Calculated properties

When Cu4 Pt3 (space group R3m) (+3% (101̄0) biaxial strain) is calculated with EAM (force field), the volume is 13.4 Å³ per atom.
When Ba2Mg6Si2Ge (space group Amm2) is calculated with r²SCAN, the volume is 26.0 Å³ per atom.